Calculated properties

| Crystal | Space group | Case | Theory | Remark | Result |
|---|---|---|---|---|---|
| LiZnGe | P6₃/mmc | - | OFR2 | - | density of states within about 0.2 eV of the Fermi energy 0.217 states/eV per atom |
| Bi₂RuAlO₆ | R-3m | same cell size and shape as Bi₂RuFeO₆ | AM05 | - | density of states within about 0.2 eV of the Fermi energy 0.350 states/eV per atom; degree of spin polarisation around EF -86.52 %; highest spin moment of any atom 0.764 μB |
| CaZr₄N₅ | I4/m | - | DFT-r2SCAN | - | density of states within about 0.2 eV of the Fermi energy 0.252 states/eV per atom |
| Nb₄SiC₅ | R3m | same cell size and shape as Ge₄SiC₅ | MS1 | - | density of states within about 0.2 eV of the Fermi energy 0.560 states/eV per atom |
| Sn4CdS4Te | I4/m | - | DFT-PBEsol | - | density of states within about 0.2 eV of the Fermi energy 0.065 states/eV per atom |
| RhPdAs | P4/nmm | uniaxially strained by +1.6% along [100] | DFT (LDA) | - | density of states within about 0.2 eV of the Fermi energy 0.144 states/eV per atom; total energy per atom referenced to zero strain 1.732 meV atom⁻¹; stress along the uniaxial loading direction (positive for tension) 2.387 GPa |
| iron(III) sulfide | C2/m | - | PBEsol+SOC | - | density of states within about 0.2 eV of the Fermi energy 0.866 states/eV per atom; highest spin moment of any atom 2.653 μB; maximum absolute local orbital moment 0.068 μB |
| ZrSnSe4 | - | sheet, +1% biaxial strain in its plane | LDA (VWN)+SOC | - | density of states within about 0.2 eV of the Fermi energy 0.253 states/eV per atom |
| La₂PtAs₂ | P6₃/mmc | - | MS0 | - | density of states within about 0.2 eV of the Fermi energy 0.150 states/eV per atom |
| Ir₂InB | Cmcm | - | DFT-r2SCAN | doubtful: the average over energy may be far from the value at the Fermi level itself, and can even change the other way | density of states within about 0.2 eV of the Fermi energy 0.291 states/eV per atom |
| MgLa₂CoAu | P4/mmm | - | DFT-HSE06 | - | density of states within about 0.2 eV of the Fermi energy 0.414 states/eV per atom |
| MgTi₂C | R-3m | - | MS0 | - | density of states within about 0.2 eV of the Fermi energy 0.522 states/eV per atom; avg. Fermi velocity vF 3.029 10⁵ m/s |
| CuAsSe4 | C2/m | - | r2SCAN+D4 | - | density of states within about 0.2 eV of the Fermi energy 0.506 states/eV per atom |
| Ti2ZnN | R-3m | +2.4% uniaxial strain along [1-100] | OFR2 | - | density of states within about 0.2 eV of the Fermi energy 0.625 states/eV per atom; avg. Fermi velocity vF 2.903 10⁵ m/s |
| WAl3 | I4/mmm | - | WC | - | density of states within about 0.2 eV of the Fermi energy 0.711 states/eV per atom; avg. Fermi velocity vF 3.644 10⁵ m/s |
| Fe₃Ni | Immm | - | DFT (LDA) | - | density of states within about 0.2 eV of the Fermi energy 1.130 states/eV per atom; avg. Fermi velocity vF 2.479 10⁵ m/s; degree of spin polarisation around EF -44.77 %; highest spin moment of any atom 2.521 μB |
| Co₄Ni | Immm | +1.6% isotropic strain within the (100) plane | DFT-PBEsol | - | density of states within about 0.2 eV of the Fermi energy 1.123 states/eV per atom; degree of spin polarisation around EF -73.51 %; highest spin moment of any atom 1.647 μB; total energy per atom referenced to zero strain 7.310 meV atom⁻¹; average in-plane stress (tensile positive) 7.027 GPa |
| Ti5In3 | Cmmm | on the lattice of Ti5Mg3 | r2SCAN+SOC | - | density of states within about 0.2 eV of the Fermi energy 1.050 states/eV per atom |
| Rh₇Ag | Fm-3m | +2.4% isotropic strain within the (001) plane | DFT-HSE06 | - | density of states within about 0.2 eV of the Fermi energy 0.890 states/eV per atom; total energy per atom referenced to zero strain 15.18 meV atom⁻¹; average in-plane stress (tensile positive) 7.207 GPa |
| Co₂PdNi₃ | P2/m | - | DFT (LDA) | - | density of states within about 0.2 eV of the Fermi energy 1.166 states/eV per atom; degree of spin polarisation around EF -71.18 %; highest spin moment of any atom 1.715 μB |
| Ti₂ZnGa | P4/mmm | +3.6% biaxial (001) strain at constant perpendicular cell length | DFT-PBEsol | - | density of states within about 0.2 eV of the Fermi energy 0.956 states/eV per atom; total energy per atom referenced to zero strain 27.64 meV atom⁻¹; average in-plane stress (tensile positive) 8.091 GPa |
| ScNi4Zn | F-43m | +1.5% biaxial strain in the (001) plane | SG4 | - | density of states within about 0.2 eV of the Fermi energy 0.666 states/eV per atom |
| ordered TiP₀.₅Sb₀.₅ | P6₃/mmc | - | MVS | - | density of states within about 0.2 eV of the Fermi energy 0.336 states/eV per atom |
| RuNiPtAl | F-43m | - | DFT-PBEsol | - | density of states within about 0.2 eV of the Fermi energy 1.456 states/eV per atom; avg. Fermi velocity vF 1.614 10⁵ m/s |
| Ti₂W₅ | C2/m | - | DFT-r2SCAN | - | density of states within about 0.2 eV of the Fermi energy 0.776 states/eV per atom |
| BiHfZr₂N₄ | P2/m | - | vdW-DF3-opt1 | - | density of states within about 0.2 eV of the Fermi energy 0.351 states/eV per atom |
| HfRh₅ | Cmmm | +1% isotropic strain within the (001) plane | DFT-HSE06 | - | density of states within about 0.2 eV of the Fermi energy 0.713 states/eV per atom; total energy per atom referenced to zero strain 3.577 meV atom⁻¹; average in-plane stress (tensile positive) 3.834 GPa |
| CrFe₄Rh | F-43m | +1.5% isotropic strain within the (001) plane | DFT (LDA) | doubtful | density of states within about 0.2 eV of the Fermi energy 0.946 states/eV per atom; degree of spin polarisation around EF 27.12 %; highest spin moment of any atom 1.613 μB; magneto-crystalline anisotropy energy per atom (positive values indicate an easy axis) -0.020 meV atom⁻¹; MAE density (easy axis if positive) -0.292 MJ/m³; orbital part of the moment on the most strongly magnetic element 0.013 μB |
| YHf₂Al₄ | I4/mmm | - | rSCAN | doubtful: the average over energy may be far from the value at the Fermi level itself, and can even change the other way | density of states within about 0.2 eV of the Fermi energy 0.702 states/eV per atom |
| Ti₄CoGa₃ | Pmm2 | - | DFT-r2SCAN | - | density of states within about 0.2 eV of the Fermi energy 0.706 states/eV per atom |
| MgSc₂O | R-3m | - | DFT (LDA) | - | density of states within about 0.2 eV of the Fermi energy 0.571 states/eV per atom; avg. Fermi velocity vF 2.551 10⁵ m/s |
| AgCu2Cl4 | P-42m | at 1 GPa | AM05 | doubtful: the average over energy may be far from the value at the Fermi level itself, and can even change the other way | density of states within about 0.2 eV of the Fermi energy 1.055 states/eV per atom |